{"formula": "TlInS2-II", "sg": "R-3m", "xc": "hybrid DFT (HSE06)", "calculated E_gap [eV]": 1.23, "experiment": "TlInS2 (C2/c): band gap 2.2 eV (indirect)"}
{"formula": "In₃GaAl₈Sb₁₂", "sg": "P1, no. 1", "xc": "HSEsol", "calculated E_gap [eV]": 1.53}
{"formula": "Zr₆O", "sg": "P-31m, no. 162", "case": "Beᵢ defect", "xc": "DFT (PBEsol)", "binding energy (BE) of one additional Be atom [eV]": -1.47, "ΔV on adding one Be atom [Å3]": 11.2, "change in total cell magnetisation on addition of one beryllium atom [μB]": 0.00}
{"formula": "Bi3AlS6", "sg": "P21/m", "xc": "r2SCAN+rVV10", "compression modulus [GPa]": 25}
{"formula": "B4 magnesium selenide", "xc": "DD-r2SCANH with spin-orbit coupling", "smallest vertical gap relative to the band gap E_g, both from DD-r2SCANH [eV]": 0.00}
{"formula": "Sc₁₂Co₅In", "sg": "Immm, no. 71", "xc": "DFT (r2SCAN)", "compression modulus [GPa]": 75}
{"formula": "Si₂BP", "sg": "I-42d, no. 122", "case": "(100) facet, against: Si", "xc": "HSE06, as a correction to r2SCAN+rVV10", "ionisation potential at the HSE06 level [eV]": 5.05, "electron affinity (EA) from the HSE06 hybrid functional [eV]": 4.11}
{"formula": "YNbRu₂", "sg": "P4/mmm, no. 123", "xc": "DFT (r2SCAN)", "calculated density [g cm⁻³]": 9.04, "E_compound − E_competing phases [meV atom⁻¹]": -12, "cohesion energy [eV per atom]": 6.16, "N(E_F) [per eV per atom]": 0.41}
{"formula": "smithsonite (ZnCO3)", "sg": "R-3c", "case": "(10-14) surface", "xc": "r2SCAN+rVV10", "electron affinity E_ea calculated with a semilocal XC functional [eV]": 2.93, "semi-local DFT ionization potential (IP) [eV]": 7.33}
{"formula": "Bi₂Se₃ (bismuth selenide)", "sg": "C2/m, no. 12", "xc": "r2SCAN+rVV10", "net spin moment [μB/atom]": 0.00}
{"formula": "Sr₂CaUO₆", "sg": "P2₁/c, no. 14", "case": "(010) facet", "xc": "DFT (r2SCAN)", "γ_surf [J/m^2]": 1.12}
{"formula": "Zr₃₆Pb₁₂SiO₁₂", "sg": "P1, no. 1", "case": "non-spin-polarized", "xc": "DFT (r2SCAN)", "calculated density [g cm⁻³]": 8.68, "cohesion energy [eV per atom]": 5.79, "N(E_F) [per eV per atom]": 0.602}
{"formula": "CsHgBr₂Cl", "sg": "P4/mmm, no. 123", "xc": "r2SCAN+rVV10", "formation energy per atom [eV per atom]": -1.27}
{"formula": "LiAg₂PS₄", "sg": "I-42m, no. 121", "xc": "an optimally tuned hybrid with spin-orbit coupling", "calculated E_gap [eV]": 3.30}
{"formula": "TaIr₃Al₂", "sg": "P4/mmm, no. 123", "case": "(100) facet", "xc": "DFT (r2SCAN)", "γ_surf [J/m^2]": 3.01}
{"formula": "URh₂Sn", "sg": "I4/mmm, no. 139", "xc": "DFT (r2SCAN)", "compression modulus [GPa]": 155}